Calculated properties

K2ClBr in P4/mmm, no. 123 | HSE06 | computed smallest direct gap 5.873 eV
α-Pt2Si, sheared by +1.8% between the [110] and [001] axes | HSE06 | density of states within about 0.2 eV of the Fermi level 0.204 states/eV per atom | mean Fermi velocity 12.59 10⁵ m/s | energy relative to the unstrained cell 1.130 meV/atom | shear stress 1.282 GPa
ZrTeS4 in P2/m, no. 10 | r²SCAN+D3(BJ) | lowest optical phonon at the zone centre (negative if imaginary) 26.15 cm⁻¹
WTaSi2 in P-6m2, no. 187 | GGA-PBEsol | lowest optical phonon at the zone centre (negative if imaginary) 128.7 cm⁻¹
NaBa2CsCl6 in R3 | r²SCAN | electron effective mass 0.47 m_e
Rb2ZnGeS4 in I-42m, no. 121 | PET-OMAD-S (machine-learned potential) | bulk modulus 27 GPa
Sc2AgGa3 in Pmm2, no. 25, under 4 GPa | BLYP | density of states within about 0.2 eV of the Fermi level 0.593 states/eV per atom
CsScS2O8 in P-3m1, no. 164 | r²SCAN (remark: without LO-TO splitting) | highest zone-center phonon 1289 cm-1
Co2AgAl in P3m1, no. 156, under uniaxial strain of +2% in the [1-100] direction | rMS-RPBEl | density of states within about 0.2 eV of the Fermi level 0.570 states/eV per atom | mean Fermi velocity 3.493 10⁵ m/s | spin polarisation near the Fermi level -41.33 % | largest spin moment on one atom 1.952 μB
LaZr2NbO8 in I-4 | GW (G0W0@r²SCAN) | computed smallest direct gap 5.408 eV
Ga2AsSb in Pmn21, no. 31 | HSE06 | computed smallest direct gap 0.730 eV [experiment: GaAs0.5Sb0.5 (alloy, F-43m): band gap 0.81 eV]
Na2ZnSiS2Se2 in Fmm2, no. 42 | HSE06 | computed smallest direct gap 2.580 eV